Simulation summary

With PBEsol, we obtain for a (111) slab of Rh (about 11 Å thick, with Ir for the outermost Rh) a DOS near E$_{F}$ (about ±0.2 eV) of 1.323 states/eV per atom.

Calculations on the (010) facet of Nb1 W3 (space group Cmmm) (9.0 Å film) with PBE (remark: doubtful) yield a DOS near E$_{F}$ (about ±0.2 eV) of 0.662 states/eV per atom.

With rSCAN, we obtain for a freestanding sheet of 1T-TiSe$_{2}$ (space group P$\bar{3}$m1) (4 layers) a DOS near E$_{F}$ (about ±0.2 eV) of 0.236 states/eV per atom.

With PBE, we obtain for Mo1 N1 (space group I4/mmm) a DOS near E$_{F}$ (about ±0.2 eV) of 0.448 states/eV per atom and a Fermi velocity averaged over the Fermi surface of 4.809 10⁵ m/s.